DFT results

solid Li(C12H25Si2)(tmeda) (C12H25Si2 has SMILES C[Si](C)(C)C1=C[C-]([Si](C)(C)C)CCC1), molecular crystal, space group Pna21, 4 formula units per primitive cell, an ordered model of a disordered crystal by rev-vdW-DF2 -> ⟨Li–C⟩ 2.300 Å, ⟨Li–N⟩ 2.138 Å, minimum intermolecular C–H distance 2.55 Å, shortest intermolecular H···H distance 2.11 Å, minimum intermolecular Si–H distance 3.42 Å